Computed values

Calculations on orthorhombic AlCd2AsN4 in Pmn2_1 with DFT-r2SCAN (remark: doubtful) yield a mh* (harmonic average over directions) of 1.233 m₀.
Calculations on orthorhombic CuSiO3 in Pmma (-0.5% biaxial strain in the (001) plane) with rVV10 (remark: not the ground state) yield a largest on-site spin moment of 0.664 μB, a strain energy Es of 0.309 meV atom⁻¹ and an avg. in-plane stress (+ = tension) of -0.841 GPa.
With DFT-r2SCAN, we obtain for rhombohedral SnAu2Sb2 in R-3m a mean atomic volume of 24.1 Å3/atom.
Calculations on HfMo3Se2Te6 in P3m1 with r²SCAN+rVV10 yield a mean atomic volume of 25.5 Å3/atom.